DFT results

According to RPBE ΔSCF on r2SCAN+rVV10 geometries, a W atom (in ClW; bonded to Cl, and to 4 Ta of the surface) of reacted WCl5 (split into ClW (on Ta) and 4 × Cl (on Ta)) on pristine Ta(110) (adsorbed at an areal density of 0.81/nm²) (remark: its lab check passed, but had no case like this; its calibration, in a metal, may not carry over; other products may be lower; less sure for a transition metal in a compound) has a W 4f7/2 core-level binding energy (CLBE, Fermi-level reference, aligned to one measured peak) of 30.53 eV.
According to DD-r2SCAN, the Y-H pair (Y_Zr–H_i) in ordered Hf0.5Zr0.5O2 (Pc) (net magnetization 1 μB (q = -1), 0 μB (q = -2), metastable geometry for q = -2) (remark: one charge is never the lowest (negative U)) has a transition level ε(2−/−) measured from the VBM of 3.26 eV and a transition level ε(2−/−) measured down from the CBM of 3.07 eV.